Simulation summary

Formula, Theory, Conduction band offset ΔE_c (positive if lower in the first layer) [eV], Valence band offset ΔE_v (positive if lower in the second layer) [eV], Calculated energy gap of the first layer [eV], Calculated energy gap of the second layer [eV]
InAs/In0.125Ga0.875As0.125Sb0.875 on InAs(110), HSE06 + SOC, 0.720, -0.589, 0.300, 0.430